When CaRuPtSi2 [I-4m2] is calculated with r2SCAN meta-GGA, the mean atomic volume is 16.9 Å³/atom. When Ca2RuBiO6 [C2/m, monoclinic] is calculated with DFT (PBEsol), the E_f is -1.91 eV/atom. We ran DFT (PBEsol) on TaRh2 [Cmmm] (-0.75% biaxial strain in the (100) plane) and found that its density of states within about 0.2 eV of the Fermi energy is 0.497 states/eV per atom, its energy difference ΔE with respect to the unstrained lattice is 2.090 meV atom⁻¹ and its half-trace of the in-plane stress tensor (compression negative) is -2.958 GPa. We ran rev-vdW-DF2 on RbLiSe [P4/nmm] (-1.2% uniaxial strain along [100]) and found that its calculated minimum vertical band gap is 2.236 eV.